DFT results

Q: What does r²SCAN give for Hf on Zr's site in monoclinic ZrO2 (P21/c) (charge 0) (remark: such values missed their lab check)?
A: The defect-induced change in the 1s binding energy of one oxygen atom 2.0 Å from the center of the defect (initial-state model, relative to the perfect crystal) is -0.04 eV, the O 1s ΔBE (initial state, defective minus perfect crystal, 3-atom average at 2.1 Å from the defect center) is -0.02 eV, the O 1s ΔBE (initial state, defective minus perfect crystal, 3-atom average at 2.2 Å from the defect center) is 0.00 eV, the defect-induced change in the 1s binding energy of one oxygen atom 3.6 Å from the center of the defect (initial-state model, relative to the perfect crystal) is 0.01 eV, the defect-induced change in the 1s binding energy of one oxygen atom 4.0 Å from the center of the defect (initial-state model, relative to the perfect crystal) is 0.01 eV and the defect-induced change in the 1s binding energy of one oxygen atom 4.5 Å from the center of the defect (initial-state model, relative to the perfect crystal) is 0.01 eV.

Task: estimate the ωB97M-V//ωB97X-D3(BJ) result for gaseous NiCl2(thf) (name: dichloro(tetrahydrofuran)nickel).
Answer: proportion of Cl 3p character in the vertically ionised molecular orbital 73 %, proportion of Ni 3d character in the vertically ionised molecular orbital 26 % and √⟨r²⟩ of the orbital emptied upon vertical ionization 2.1 Å

Q: What does LAK on r2SCAN geometries give for an In atom (bonded to 5 O; 2.97 Å from the defect) at an O vacancy holding one H (charge +1; as H on metal; the missing O was bonded to 1 In and 3 Zn; nearest metals Zn at 2.0 Å, Zn at 2.1 Å, Zn at 2.4 Å, In at 2.5 Å and In at 3.0 Å) in amorphous indium gallium zinc oxide with an atomic ratio of In:Ga:Zn = 3:1:1 (remark: such values missed their lab check, which had only other elements; a learned potential made the glass)?
A: The ¹¹⁵In C_Q is -169 MHz.

Task: estimate the r²SCAN result for an O atom (bonded to 3 In and 1 Zn; 2.76 Å from the defect) at an O vacancy (charge 0; the missing O was bonded to 3 In; nearest metals In at 1.8 Å, In at 2.3 Å, In at 2.3 Å, Ga at 3.6 Å and Zn at 3.6 Å) in InGaZnO4 in a low-density amorphous state at 5.53 g/cm³ (remark: such values missed their lab check; a learned potential made the glass).
Answer: oxygen-17 quadrupolar coupling C_Q 3.23 MHz and EFG tensor asymmetry 0.45